Calculated properties

We ran r²SCAN on Ag6Co2Ti5Zr3 [I4mm, no. 107] (remark: doubtful: the cells may be in different spin or electronic states, so their differences needn't come from the stated change) and found that its degree of spin polarisation around E_F is 13.05 % and its ΔH_mix relative to Ti4CoAg3 (P4/mmm) and Zr4CoAg3 (P4/mmm) is -2.915 meV atom⁻¹. We ran GGA-PBEsol on Mg2CaP2O8 [P-3, no. 147] and found that its effective mass of electrons is 0.50 mₑ. We ran r²SCAN on Cr5Ta3N4 [P4mm, no. 99] (remark: doubtful) and found that its average DOS within approximately ±0.4 eV of the Fermi level is 0.310 states/eV per atom, its degree of spin polarisation around E_F is -9.50 % and its maximum local spin moment is 2.495 μB. We ran r²SCAN+D3(BJ)-ATM on a neutral vacant phosphorus site (Vac_P) (site 4 of 8) in AlGaIn6P8 [R3m, no. 160] (48-atom host supercell, chemical potentials taken from the elemental phases) and found that its ΔE_f is 4.05 eV. When TiVMo2N4 [P3m1] is calculated with GGA-PBEsol, the elastic stiffness coefficient c33 is 774.4 GPa, the elastic stiffness coefficient c44 is 237.1 GPa, the ν_H is 0.225, the polycrystalline longitudinal elastic wave velocity v_l is 9.255 km/s, the S-wave velocity of the polycrystalline material is 5.514 km/s and the elastic Debye temperature θ_D is 861.1 K. We ran SevenNet-l3i5 (machine-learned potential) on NbNiB2 [Pnma] and found that its volume is 9.7 Å³/atom. When an antimony substitutional on germanium (Sb_Ge) (site 1 of 2) in TiZrGe2O8 [Cmm2, no. 35] (1-in-4 replacement) is calculated with RS-DDH, the computed largest spacing between adjacent energy levels near the Fermi level is 2.538 eV, the computed energy gap between occupied and unoccupied states is 0.943 eV, the total spin magnetic moment of the cell is 1 μB and the maximum local spin moment is 0.596 μB. When a sheet of Ti2STe3 [Pm] (2 layers) is calculated with rMS-RPBEl, the average DOS within approximately ±0.2 eV of the Fermi level is 0.335 states/eV per atom. When Nb4Sr3O12 [Im-3, no. 204] is calculated with HSEsol, the average DOS within approximately ±0.4 eV of the Fermi level is 0.149 states/eV per atom. We ran HSE on Ti6C2O [P42/mnm, no. 136] and found that its average DOS within approximately ±0.4 eV of the Fermi level is 0.372 states/eV per atom. When Bi substituting for Te in a sheet of MoSeTe (1 in 12) is calculated with HSE, the E_vac − E_VBM is 5.29 eV. When a phosphorus substitutional on selenium (P_Se) (site 2 of 4) in Hg3Cd5S4Se4 [R3m, no. 160] (1-in-12 replacement) is calculated with r²SCAN, the energy of substitution is 1.47 eV.